Computed values

Compound	Symmetry	Theory	DOS within ~0.4 eV of E_F [states/eV per atom]
Hf3Sn5C4S2O2	Pm, no. 6	SCAN+rVV10	0.164